Q: What does ωB97M-V without VV10//ωB97X-D3(BJ) give for gaseous RuF(CO) (name: carbonylfluororuthenium)?
A: The molecular dipole moment is 2.76 D.

Q: What does LDA give for a parallel bilayer of HfS2 on H-MoTe2 midway between AbA BcA and AbA CaB stacking (sites labeled bottom to top, uppercase for anions and lowercase for cations, strained to the same lattice parameter) (remark: not checked against measurements; rough, as the gap is nearly or fully closed)?
A: The relative stacking energy (AbA BcA set to zero) is 38.39 meV per unit cell, the interlayer spacing d (between the facing atomic planes) is 3.193 angstrom and the Δφ (electrostatic potential in vacuum, above minus below) is -354.1 mV.

Q: What does r2SCAN give for Mn on Ga's site at the coherent twin boundary on (111) in GaP (F-43m) (a rotation twin, charge -1)?
A: The Bader charge of Mn at the site nearest the fault plane is 1.01 e, the d$_{NN}$(Mn), site closest to fault plane is 2.402 angstrom, the QTAIM charge of Mn at a site remote from the fault is 1.01 e and the shortest bond length of Mn in the bulk-like region away from the fault is 2.397 angstrom.

Q: What does PW6B95-D3(BJ)//ωB97X-D3(BJ) give for the gas-phase reaction WF6 + Si(OSiH3)3 → WF5 + SiF(OSiH3)3 (second reactant: a molecular model of an E′ centre, which is a threefold Si with an unpaired electron; surface modeled: silica) (remark: not checked against measurements; strong spin-orbit coupling is left out)?
A: The enthalpic barrier at 298 K from infinitely separated reactants along the doublet reaction path is -22.8 kJ/mol.

Q: What does rev-vdW-DF2 give for an ordered monolayer of the thiol C12H26S (R-SH → RS* + ½ H2, R = dodecyl) on bare Cu(100) surface (4.51 molecules/nm², 2 per cell) (remark: this kind of calculation missed its lab check; without the metal adatoms that real thiolates bind; such tilts were far too large)?
A: The mean polar angle of the tail axes w.r.t. the surface normal is 37 deg.

Q: What does HISS + transition-state theory with r2SCAN prefactors give for interstitial H in amorphous In-Ga oxide (In:Ga = 1:5) (180-atom sample no. 1) (remark: a learned potential made the glass; the activation energy is too high, to judge by measurements)?
A: The common logarithm of the defect's diffusion coefficient in cm² s⁻¹, charge state +1, 100 °C is -20.6, the common logarithm of the defect's diffusion coefficient in cm² s⁻¹, charge state +1, 200 °C is -16.6, the common logarithm of the defect's diffusion coefficient in cm² s⁻¹, charge state +1, 300 °C is -13.9 and the common logarithm of the defect's diffusion coefficient in cm² s⁻¹, charge state +1, 400 °C is -12.1.

Task: estimate the HSE06 + Boltzmann transport with a constant mean free path result for Pt3Ga (I4/mcm) (r2SCAN structure) (remark: the same calculation in r2SCAN missed its lab check; the lattice has imaginary phonons at 295 K in one or more functionals; the mean Hall coefficient's sign depends on the scattering that is assumed).
Answer: ordinary low-field Hall coefficient R$_{H}$ for B ∥ a at 295 K (negative for electrons) -0.906 ×10⁻¹⁰ m³/C, 295 K low-field ordinary Hall coefficient (B along c, electrons negative, holes positive) -0.182 ×10⁻¹⁰ m³/C and orientationally averaged weak-field ordinary Hall coefficient at 295 K -0.665 ×10⁻¹⁰ m³/C

Task: estimate the r2SCAN+rVV10//rev-vdW-DF2 result for the surface reaction cyclo[C(CH$_{2}$CH$_{3}$)(SiH$_{2}$)CHCHCHCH](ads) → EtCp(ads) + SiH$_{2}$(ads) on Si-terminated IrSi(011) (b < a < c setting) (remark: not checked against measurements).
Answer: reaction energy at infinite separation of the adsorbed species 0.06 eV

Task: estimate the rev-vdW-DF2 result for N$_{2}$H$_{4}$* + Br* → NH$_{2}$NH* + HBr* on Mo(110) (remark: this method missed its lab check; only an estimate, as no saddle converged).
Answer: barrier height from the separately adsorbed reactants 1.87 eV

Q: What does r2SCAN give for the bound O–vacancy pair, with the vacancy on the Cu site, in CuAl$_{2}$ (I4/mcm) (relative to the defect-free crystal, O adjacent to 4 Al, H$_{2}$O as O source and H$_{2}$ as by-product, pure Cu as reservoir for the removed Cu) (remark: not checked against measurements)?
A: The solution energy without ZPE correction is -0.51 eV and the zero-point-corrected energy of solution ΔE$_{sol}$ is -0.73 eV.

Q: What does transition-state theory on rev-vdW-DF2//r2SCAN+rVV10 give for the reaction HfCl4 → HfCl3* + Cl* at a full inhibitor layer of trimethoxy(propyl)silane (bound by Si(nPr)(OMe)3 → SiC5H13O2* + CH3O*; 1.7 per nm²) on clean TiN(100) surface (1.78 nm² slab cell, gas phase at 10 Pa) (remark: not checked against measurements; from a constrained structure, not a true saddle; its electronic state is in doubt; with estimated vibrations)?
A: The lg(r$_{net}$ / s⁻¹) per site, competing pathways excluded, T = 150 °C is 4.2, the lg(r$_{net}$ / s⁻¹) per site, competing pathways excluded, T = 250 °C is 4.1 and the lg(r$_{net}$ / s⁻¹) per site, competing pathways excluded, T = 350 °C is 3.8.

Task: estimate the PBE0-D3(BJ) result for the gas-phase reaction TaH5 → TaH4 + H.
Answer: reactant Ta-H distance to the leaving group 1.780 angstrom, sum of Wiberg-Mayer bond orders to the leaving ligand 0.91, relaxed force constant of the breaking bond 198 N/m, Q$_{Bader}$(L), L = leaving ligand, reactant geometry -0.52 e and D$_{e}$ to unrelaxed fragments 344 kJ/mol